Relaxed structures from a DFT study of N on O's site near the interface of Al2O3 on Al0.25Ga0.75N(0001)

They can include metastable forms and reference structures, such as a clean host or a free molecule. Learned potentials proposed many of the starting structures, and made any amorphous part.

A periodic cell (Al142Ga112H8N151O157, charge +2, net moment 1 μB), relaxed in HSE06:
570
Lattice="11.037 11.47 0 -11.92 11.47 0 -0.3357 -0.4538 23.5157" pbc="T T T"
N -8.441 12.343 0.023
N 3.038 12.359 0.015
N -6.362 14.647 0.038
N 5.123 14.649 0.04
N 2.513 3.995 0.129
N -0.544 4.793 0.124
N -3.655 5.494 0.066
N 0.787 10.091 0.068
N 2.076 15.472 0.123
N -0.98 16.259 0.149
N -4.094 16.957 0.073
N 0.352 21.549 0.067
N 0.347 1.678 0.205
N 4.701 6.287 0.202
N -4.577 8.59 0.187
N 6.909 8.592 0.188
N -0.097 13.151 0.211
N -3.209 13.866 0.169
N 8.272 13.867 0.153
N 4.248 17.757 0.209
N 1.722 7.08 0.285
N -1.455 7.842 0.332
N -7.547 9.321 0.258
N 3.935 9.33 0.257
N -2.381 10.918 0.34
N 9.106 10.918 0.325
N -5.398 11.631 0.325
N 6.084 11.633 0.32
N 1.279 18.547 0.296
N -1.895 19.31 0.338
Al -6.761 12.922 0.735
Al 4.723 12.927 0.729
Ga -9.749 13.644 0.732
Ga 1.731 13.648 0.73
Ga -4.587 15.182 0.701
Ga 6.897 15.187 0.689
Ga -1.012 3.003 0.756
Ga 4.301 4.465 0.773
Ga 1.207 5.255 0.813
Ga -1.925 5.999 0.812
Ga -4.956 6.761 0.783
Al 3.474 7.574 0.85
Ga -8.924 10.617 0.772
Ga 2.553 10.625 0.762
Ga -0.536 11.336 0.815
Ga -1.455 14.465 0.775
Ga 3.869 15.93 0.776
Ga 0.775 16.723 0.828
Ga -2.365 17.468 0.828
Ga -5.397 18.236 0.786
Ga -0.973 22.806 0.81
Ga 0.341 8.35 0.855
Ga -2.829 9.088 0.906
Ga 8.652 9.095 0.907
Al -5.828 9.833 0.867
Al 5.653 9.836 0.864
Al -3.651 12.184 0.894
Al 7.833 12.188 0.881
Al 3.03 19.039 0.862
Ga -0.1 19.817 0.867
N -0.97 2.97 2.707
N 4.307 4.491 2.729
N -4.968 6.798 2.738
N 6.514 6.798 2.738
N 3.391 7.56 2.736
N 5.652 9.89 2.749
N -8.936 10.666 2.729
N 2.542 10.669 2.722
N -6.758 12.865 2.675
N 4.722 12.865 2.673
N -9.773 13.639 2.704
N 1.703 13.64 2.704
N -1.414 14.437 2.722
N -4.534 15.195 2.693
N 6.947 15.196 2.687
N 3.865 15.959 2.733
N 2.947 19.029 2.746
N 1.231 5.303 2.763
N -1.878 6.013 2.765
N 0.384 8.306 2.796
N -2.766 9.088 2.82
N 8.716 9.09 2.821
N -5.83 9.89 2.752
N -0.54 11.37 2.757
N 10.942 11.369 2.752
N -3.689 12.152 2.769
N 7.794 12.153 2.759
N 0.79 16.771 2.774
N -2.319 17.482 2.775
N -0.057 19.775 2.804
Ga 2.541 3.977 3.347
Ga 3.86 9.366 3.346
Al -5.428 11.652 3.342
Al 6.055 11.653 3.335
Al -8.485 12.401 3.34
Al 2.994 12.401 3.337
Ga -6.292 14.664 3.326
Ga 5.191 14.663 3.321
Ga 0.358 1.699 3.353
Ga -0.538 4.748 3.381
Ga -3.656 5.503 3.358
Ga 4.744 6.284 3.356
Al 1.674 7.045 3.376
Ga -1.419 7.805 3.384
Ga -4.536 8.577 3.408
Ga 6.944 8.579 3.408
Ga -7.619 9.364 3.355
Ga 0.801 10.114 3.398
Ga -2.324 10.887 3.395
Ga 9.157 10.891 3.392
Ga -0.082 13.164 3.361
Ga -3.197 13.944 3.361
Ga 8.286 13.947 3.35
Ga 2.102 15.443 3.353
Ga -0.979 16.215 3.39
Ga -4.101 16.972 3.364
Ga 4.303 17.752 3.36
Al 1.233 18.514 3.387
Ga -1.861 19.277 3.39
Ga 0.359 21.585 3.404
N -5.402 11.649 5.243
N 6.082 11.649 5.237
N 0.315 1.726 5.311
N -2.694 2.479 5.31
N 2.546 3.98 5.3
N -0.55 4.71 5.341
N -3.668 5.546 5.312
N -6.686 6.314 5.319
N 4.797 6.315 5.314
N 1.667 7.037 5.276
N -1.443 7.839 5.336
N -7.64 9.386 5.306
N 3.841 9.386 5.298
N -10.652 10.127 5.35
N 0.825 10.126 5.343
N -2.307 10.838 5.347
N 9.175 10.841 5.345
N -8.514 12.37 5.256
N 2.963 12.368 5.256
N -0.127 13.191 5.321
N -3.14 13.947 5.319
N -6.275 14.687 5.283
N 5.203 14.686 5.281
N 2.102 15.446 5.306
N -4.11 17.014 5.317
N 1.223 18.505 5.286
N -1.883 19.309 5.341
N -4.491 8.563 5.359
N 6.99 8.562 5.359
N -0.993 16.176 5.35
Ga 2.1 2.197 5.942
Al -0.972 2.963 5.941
Ga -4.06 3.736 5.912
Ga 4.322 4.508 5.893
Ga 1.224 5.256 5.949
Ga -1.873 6.028 5.919
Al -4.946 6.807 5.909
Al 6.532 6.807 5.913
Ga -8.05 7.583 5.921
Ga 3.431 7.582 5.915
Ga 0.349 8.326 5.935
Al -2.743 9.085 5.93
Al 8.736 9.089 5.927
Ga -5.845 9.869 5.912
Ga 5.633 9.869 5.907
Al -8.924 10.637 5.922
Al 2.552 10.629 5.918
Ga -3.635 12.148 5.921
Ga 7.847 12.155 5.915
Ga -6.743 12.903 5.901
Ga 4.738 12.899 5.891
Ga 1.658 13.662 5.946
Al -1.417 14.425 5.946
Ga -4.506 15.205 5.92
Ga 3.879 15.976 5.893
Ga -2.317 17.496 5.92
Ga -0.092 19.798 5.942
Ga -0.087 -0.074 5.955
Ga -0.531 11.385 5.958
Ga 0.782 16.723 5.952
N 4.283 4.501 7.838
N -4.937 6.811 7.798
N 6.547 6.809 7.805
N -2.719 9.102 7.829
N 8.764 9.105 7.826
N -8.899 10.619 7.823
N 2.576 10.605 7.82
N 4.732 12.916 7.844
N 3.833 15.967 7.841
N -0.046 -0.037 7.914
N 2.072 2.237 7.922
N -0.969 2.915 7.854
N -4.03 3.706 7.866
N 1.261 5.231 7.929
N -1.852 6.016 7.863
N -8.043 7.625 7.882
N 3.444 7.623 7.871
N 0.358 8.317 7.886
N -5.886 9.879 7.86
N 5.596 9.878 7.857
N -0.491 11.416 7.918
N -3.629 12.174 7.88
N 7.855 12.183 7.876
N -6.748 12.926 7.855
N 1.629 13.702 7.933
N -1.417 14.373 7.862
N -4.473 15.178 7.876
N 0.814 16.697 7.936
N -2.293 17.485 7.864
N -0.081 19.788 7.9
Ga -6.708 6.301 8.407
Ga 4.77 6.302 8.415
Ga -4.51 8.623 8.435
Ga 6.973 8.623 8.428
Ga -6.28 14.714 8.445
Ga 5.2 14.705 8.422
Al 0.345 1.706 8.529
Al -2.716 2.456 8.451
Al 2.585 3.979 8.479
Ga -0.561 4.727 8.501
Ga -3.628 5.528 8.463
Ga 1.69 7.056 8.504
Ga -1.412 7.797 8.5
Al -7.613 9.388 8.462
Al 3.869 9.38 8.461
Ga -10.656 10.112 8.515
Ga 0.819 10.094 8.53
Ga -2.278 10.889 8.497
Ga 9.207 10.898 8.482
Ga -5.411 11.665 8.493
Ga 6.076 11.663 8.486
Ga -8.51 12.404 8.506
Ga 2.972 12.386 8.488
Al -0.102 13.155 8.526
Al -3.172 13.915 8.451
Al 2.136 15.448 8.483
Ga -1.009 16.187 8.492
Ga -4.065 16.997 8.471
Ga 1.246 18.517 8.513
Ga -1.857 19.266 8.493
N -2.679 2.478 10.338
N -6.693 6.282 10.33
N 4.795 6.284 10.341
N -3.149 13.929 10.336
N 2.674 3.994 10.395
N -3.656 5.543 10.415
N -4.53 8.707 10.374
N 6.965 8.705 10.369
N -7.615 9.428 10.361
N 3.877 9.416 10.362
N -2.251 10.891 10.449
N 9.241 10.898 10.431
N 5.182 14.738 10.359
N -6.287 14.755 10.39
N 2.209 15.467 10.422
N -4.077 17.016 10.433
N -1.845 19.232 10.45
N 0.33 1.71 10.485
N -0.587 4.712 10.478
N 1.714 7.034 10.485
N -1.403 7.766 10.45
N 0.869 10.046 10.501
N -10.608 10.075 10.482
N -5.449 11.68 10.451
N 6.048 11.675 10.45
N -8.527 12.382 10.482
N 2.956 12.353 10.461
N -0.118 13.149 10.481
N -1.048 16.157 10.467
N 1.26 18.484 10.519
Ga -4.054 3.72 10.905
Ga 1.25 5.208 10.893
Ga 6.53 6.877 10.948
Ga -7.958 7.611 10.942
Ga -4.486 15.194 10.925
Ga 0.765 16.654 10.917
Al -1.001 2.949 11.039
Al 4.404 4.57 10.993
Ga -4.957 6.877 10.957
Ga 3.516 7.602 10.963
Ga -2.717 9.112 10.993
Ga 8.774 9.127 10.973
Al -5.873 9.921 10.982
Al 5.618 9.911 10.973
Ga 7.863 12.168 11.046
Ga -6.767 12.994 11.02
Ga 4.715 12.977 10.996
Ga 1.674 13.679 11.001
Al -1.468 14.38 10.998
Al 3.972 16.029 10.961
Ga 2.11 2.248 11.063
Ga 0.355 8.256 11.138
Al -8.905 10.624 11.103
Al 2.575 10.597 11.101
Ga -11.956 11.331 11.14
Ga -3.636 12.15 11.064
Ga -0.088 19.767 11.082
Ga -1.928 6.019 11.167
Ga -0.485 11.281 11.174
Ga -2.354 17.483 11.176
H -3.654 12.168 12.605
H 7.906 12.176 12.587
O 1.179 4.991 12.727
O 6.678 7.348 12.718
O -4.863 7.365 12.727
O -7.541 7.52 12.741
O 5.378 9.894 12.72
O -6.126 9.951 12.73
O 6.93 14.827 12.739
O 4.373 16.219 12.725
O 3.926 7.487 12.766
O -2.385 8.967 12.816
O 4.353 13.473 12.818
O -1.501 14.372 12.82
O -4.496 14.938 12.79
O -7.171 16.231 12.772
O 0.456 16.463 12.8
O -2.776 20.479 12.812
O -1.038 2.977 12.871
O -8.864 10.828 12.901
O 2.629 10.784 12.904
O -7.096 13.52 12.856
O 1.934 2.436 13.005
O -2.466 6.121 13.003
O 0.253 7.877 13.048
O -0.215 10.737 12.99
O -11.683 10.843 12.968
O 1.508 13.863 12.952
O -0.143 19.474 12.992
O -2.8 17.618 13.086
Al 0.111 14.83 13.542
Al -3.703 19.189 13.537
Al -3.298 7.659 13.553
Al 5.296 14.831 13.606
Al -6.155 14.896 13.641
Al 0.581 18.011 13.644
Al -2.687 2.853 13.741
Al 0.545 3.562 13.676
Al 5.371 8.284 13.68
Al -6.117 8.355 13.692
Al 3.71 17.538 13.717
Al 4.011 6.056 13.794
Al 0.845 6.373 13.787
Al 4.208 10.705 13.821
Al -7.292 10.781 13.836
Al -3.097 14.398 13.815
Al -0.881 9.195 13.934
Al 2.962 13.573 13.949
Al -1.268 20.821 13.874
Al -8.516 13.653 13.972
Al 1.172 11.135 14.186
Al -10.295 11.244 14.173
O 2.107 17.634 14.499
O -0.363 5.364 14.596
O 2.433 6.174 14.65
O -3.163 12.803 14.63
O 8.267 12.757 14.619
O -4.494 8.594 14.747
Al -2.144 5.712 14.789
O 6.992 8.559 14.75
O -6.326 11.913 14.817
O 5.108 11.87 14.806
O 3.726 14.958 14.818
O -6.344 6.821 14.915
O 5.162 6.759 14.892
O -7.234 9.34 14.865
O 4.286 9.287 14.864
O -7.648 14.963 14.897
Al -2.684 17.294 14.894
O -2.451 3.963 15.045
O -1.888 7.608 14.989
O 2.665 12.148 14.994
O -8.765 12.178 14.979
O -2.441 15.532 15.038
O 0.466 0.838 15.082
O 0.753 9.647 15.125
O -1.983 10.201 15.099
O 9.515 10.215 15.109
O 0.033 12.276 15.056
O 6.262 14.378 15.081
O -5.017 14.456 15.09
N -0.456 17.523 15.117
O -2.458 19.089 15.077
O 0.309 21.187 15.097
Al -1.717 11.911 15.239
Al 9.746 11.947 15.264
O 0.182 14.832 15.289
O 0.871 3.38 15.416
Al -4.807 12.56 15.435
Al 6.614 12.556 15.427
O -3.957 5.861 15.535
O -4.408 17.236 15.652
Al -3.444 9.553 15.834
Al 8.033 9.551 15.825
Al 6.506 7.25 16.018
Al -4.945 7.266 16.009
Al -3.978 4.145 16.174
Al -0.993 15.901 16.201
Al 2.005 17.8 16.245
Al -0.123 4.761 16.331
O 0.216 17.414 16.306
Al 2.343 6.364 16.419
O -4.179 11.03 16.399
O 7.288 11.015 16.388
Al -7.376 12.242 16.357
Al 4.075 12.212 16.353
Al -4.589 15.598 16.393
Al -7.478 9.029 16.548
Al 0.555 1.961 16.578
Al 4.027 9.027 16.553
Al 0.109 13.358 16.561
Al -7.63 15.322 16.647
Al 3.903 15.303 16.558
O 2.511 8.11 16.72
O 1.994 19.528 16.651
Al 0.519 20.645 16.745
O -1.159 1.299 16.788
O -1.74 5.695 16.822
O 0.722 6.182 16.85
Al 0.978 9.103 16.777
O -1.606 12.726 16.779
Al -1.835 7.474 16.91
O -2.182 17.2 16.922
O -3.497 8.186 16.976
O 7.921 8.211 17.021
O -5.728 12.845 17.019
O 5.708 12.793 17.026
Al -2.368 18.975 17.009
O 3.361 13.725 17.131
O -6.195 7.949 17.205
O 5.281 7.914 17.221
O -8.112 13.715 17.172
O 5.461 15.883 17.214
O 2.748 16.562 17.205
O 3.229 5.121 17.301
O -0.689 8.79 17.301
O -7.53 10.667 17.285
O 3.948 10.654 17.294
O -1.1 20.189 17.318
O -6.068 15.849 17.355
O -0.211 3.43 17.556
O -0.658 14.833 17.555
O -3.388 15.156 17.643
O -3.003 3.708 17.663
Al 6.721 11.743 17.919
Al -4.76 11.751 17.926
Al -1.881 2.392 17.952
O -10.42 12.806 18.022
O 1.056 12.78 17.99
Al -2.313 13.794 17.982
O -9.931 9.807 18.331
O 1.551 9.799 18.364
Al -2.418 5.249 18.558
O 8.038 12.571 18.636
Al -2.86 16.71 18.626
O -3.441 12.558 18.668
Al 2.829 13.704 18.822
O -1.77 7.129 18.861
Al -6.435 7.578 18.927
Al -8.687 13.691 18.85
O -2.244 18.617 18.923
Al 5.037 7.581 18.953
Al -1.217 9.203 18.982
Al 5.423 16.013 19.037
Al -1.644 20.69 19.009
O -5.593 10.704 19.075
O 5.897 10.69 19.074
Al -10.406 11.385 19.11
Al 1.069 11.376 19.107
O 2.08 3.595 19.224
O -7.777 8.719 19.205
O -2.814 10.018 19.225
O 8.675 10.016 19.206
Al -7.411 10.56 19.214
Al 4.075 10.567 19.218
O -0.647 10.918 19.193
O 1.642 15.062 19.189
Al -6.095 16.014 19.207
Al 2.444 16.691 19.222
O 4.155 17.382 19.236
O 1.153 18.021 19.188
O -1.083 22.397 19.178
Al 0.251 3.376 19.346
Al 2.877 5.228 19.269
O 4.597 5.925 19.334
O 3.721 8.733 19.263
O 1.651 6.568 19.363
Al -0.181 14.83 19.354
O -0.943 2.07 19.48
O -0.86 4.853 19.493
Al 1.922 8.371 19.536
O -8.544 11.973 19.477
O 2.945 11.994 19.467
O -1.375 13.52 19.503
O 4.325 14.664 19.523
O -1.277 16.325 19.468
Al 1.474 19.829 19.496
O -3.981 5.124 19.565
Al -2.089 11.836 19.599
Al 9.39 11.869 19.563
O -7.177 14.631 19.584
O -4.402 16.559 19.588
Al -0.213 6.58 19.705
Al -4.391 9.6 19.729
Al 7.1 9.586 19.716
Al -0.674 18.051 19.737
O -5.02 8.015 19.799
O 6.474 7.998 19.805
O 0.098 8.432 19.966
O -0.329 19.892 19.963
O -10.347 11.087 21.019
O 1.13 11.124 21.02
O 2.551 16.543 21.147
O 0.517 3.533 21.224
O 3.013 5.032 21.189
O -7.521 10.499 21.18
O 3.968 10.532 21.188
O -5.218 13.487 21.235
O 6.257 13.483 21.218
O 0.089 15.014 21.219
O -9.44 8.535 21.322
O -2.656 11.988 21.31
O 8.829 11.993 21.286
O 2.031 8.59 21.35
O -8.563 13.646 21.441
O 2.94 13.684 21.418
Al 4.768 14.326 21.428
O -6.149 16.152 21.379
O 5.31 16.157 21.41
O -2.569 3.771 21.475
Al -3.919 5.044 21.514
O -0.694 6.286 21.463
O -4.272 9.668 21.497
O 7.226 9.661 21.486
Al -6.73 14.294 21.46
O -2.989 15.233 21.489
O -1.136 17.741 21.475
O -3.489 6.841 21.601
O -6.684 7.545 21.583
O 4.801 7.559 21.601
O -1.483 9.194 21.63
Al 0.455 9.519 21.637
Al -8.761 11.82 21.563
Al 2.725 11.847 21.552
Al -4.342 16.503 21.557
O -3.926 18.3 21.612
O -1.913 20.653 21.616
Al 0.028 20.963 21.644
Al -0.914 4.467 21.73
Al 2.208 3.546 21.765
Al -4.882 7.985 21.76
Al 6.602 7.987 21.761
Al -3.605 13.502 21.795
Al 7.872 13.51 21.774
Al 1.783 15.038 21.76
Al -1.34 15.921 21.775
Al 4.437 5.816 21.853
Al -7.833 8.9 21.913
Al 3.651 8.927 21.908
Al 3.988 17.279 21.864
Al -1.879 7.457 22.023
Al -2.761 10.382 22.041
Al 8.731 10.39 22.023
Al -2.324 18.925 22.034
H 0.004 1.204 22.701
H -0.442 12.674 22.708
H 1.355 6.648 22.782
H -5.699 11.153 22.817
H 5.776 11.159 22.811
H 0.919 18.115 22.793
